Computed values

beta-carborundum, H-P pair (Hᵢ–P_Si), 3C polytype, charge 0, C3v symmetry, local vibrational mode: the highest of 4 found about its light atoms, 2-fold degenerate
functional: r²SCAN
remark: the defect has a further local mode, which wasn't calculated
fractional contribution of the defect's hydrogen atom to the kinetic energy of the mode: 0.94

wurtzite gallium mononitride, N-Al pair (Nᵢ–Al_Ga), charge +3, C3v symmetry, local vibrational mode: the 5th highest of 6, in a phonon gap
functional: r²SCAN
3rd highest kinetic energy distribution (KED) fraction among the 3 gallium atoms 2.68 Å from the defect's aluminum: 0.02

o-hafnium(IV) oxide [Pca2₁], N-Al pair (NO–AlHf), charge +3, at a 3-fold site of O, C1 symmetry, local vibrational mode: the highest of 2
functional: r²SCAN
fractional contribution of the defect's nitrogen atom to the kinetic energy of the mode: 0.58
fraction of the mode's kinetic energy on one O atom 1.34 Å from the defect N atom: 0.27
fraction of the mode's kinetic energy on one O atom 1.36 Å from the defect N atom: 0.13

zincblende indium monophosphide [F4̄3m], Si-Cd pair (SiIn–CdIn), charge 0, Cs symmetry, local vibrational mode: the 6th highest of 8 found about its light atoms, in a phonon gap
functional: r²SCAN
remark: further local modes may be missing
fractional contribution of the defect's silicon atom to the kinetic energy of the mode: 0.27
fraction of the mode's kinetic energy on a P atom 2.28 Å from the defect's Si atom: 0.13
squared amplitude of the normalised mass-weighted eigenvector on a P atom 2.32 Å from the defect Si, larger of 2 such values: 0.12
fraction of the mode's kinetic energy on a P atom 2.32 Å from the defect's Si atom (smaller fraction of 2 such atoms): 0.10
fraction of the mode's kinetic energy on a P atom 2.31 Å from the defect's Si atom: 0.08
angle of the mode eigenvector to a ⟨100⟩ axis at the defect's silicon atom: 9 °